DFT results

| Compound | Symmetry | Theory | Electronic density of states near the Fermi level (within about 0.2 eV) [states/eV per atom] | Average v_F [10⁵ m/s] | G_VRH [GPa] | Modulus of elasticity (Hill average) [GPa] | Single-crystal elastic constant C11 [GPa] | Single-crystal elastic constant C12 [GPa] |
|---|---|---|---|---|---|---|---|---|
| GaZnZr | F-43m | GGA-PBEsol | 0.530 | 4.868 | 47.11 | 123.1 | 163.7 | 77.11 |